At the r²SCAN+rVV10 level, the reaction O-H* + O-SiH2(NHtBu)* → (O)2SiH2* + tBuNH2 (later ligand exchange; following O-H* + SiH2(NHtBu)2 → O-SiH2(NHtBu)* + tBuNH2; the grafted Si is bonded to one O of the surface) on amorphous SiO2 with 4.1 OH per nm² (1.45 nm² cell) (remark: this method missed its lab check on barriers; may be largely strain; one patch of a glass that a learned potential made) shows a ΔE‡ (from the start of the path) of 0.49 eV, a reverse reaction barrier relative to the adsorbed product state of 0.41 eV and an overall energy barrier including desorption (largest rise from any state to a later one) of 0.84 eV.